DFT results

According to r2SCAN+DMFT at 600 K with no U on the anions, paramagnetic, from the conductivity under 0.5 eV, HfTi2N2 in R-3m (double counting: following, bands: r2scan, kelvin: 600, wavelength: 5000) has an effective plasma frequency ωp from the DMFT optical spectral weight below 0.5 eV of 3.86 eV.
At the r2SCAN+DMFT at 600 K with a fixed double counting, paramagnetic, from the conductivity under 0.5 eV level, orthorhombic Fe6 Ga6 Hf1 in Immm, orthorhombic shows an effective plasma frequency ωp from the DMFT optical spectral weight below 0.5 eV of 3.86 eV.
At the r2SCAN+DMFT at 600 K with no U on the anions and a fixed double counting, paramagnetic, from the conductivity under 0.5 eV level, tetragonal Ga1 Mn7 N2 in P4/mmm, tetragonal shows an effective plasma frequency ωp from the DMFT optical spectral weight below 0.5 eV of 3.36 eV.
At the r2SCAN+DMFT at 600 K with a fixed double counting, paramagnetic, from the conductivity under 0.5 eV level, rhombohedral Cr2 Fe15 Sm2 in R-3m, rhombohedral shows an effective plasma frequency ωp from the DMFT optical spectral weight below 0.5 eV of 4.75 eV.
At the r2SCAN+DMFT at 600 K with a fixed double counting, paramagnetic, from the conductivity under 0.5 eV level, orthorhombic Fe1 Mn3 Sc2 in Cmcm, orthorhombic shows an effective plasma frequency ωp from the DMFT optical spectral weight below 0.5 eV of 4.09 eV.
According to r2SCAN+DMFT at 600 K with a fixed double counting, paramagnetic, from the conductivity under 0.5 eV, Th2Fe17 in R-3m has an effective plasma frequency ωp from the DMFT optical spectral weight below 0.5 eV of 4.67 eV.
According to r2SCAN+DMFT at 600 K with J = 1.2 eV, no U on the anions and a fixed double counting, paramagnetic, from the conductivity under 0.5 eV, antiperovskite Fe3RhN (j: 1.2, double counting: fixed, bands: r2scan, kelvin: 600, wavelength: 5000) has an effective plasma frequency ωp from the DMFT optical spectral weight below 0.5 eV of 4.48 eV.
According to r2SCAN+DMFT at 600 K with J = 0.2 eV and a fixed double counting, paramagnetic, from the conductivity under 0.5 eV, tetragonal MnSn2 (manganese distannide) in I4/mcm, tetragonal (j: 0.2, double counting: fixed, bands: r2scan, kelvin: 600, wavelength: 5000) has an effective plasma frequency ωp from the DMFT optical spectral weight below 0.5 eV of 3.82 eV.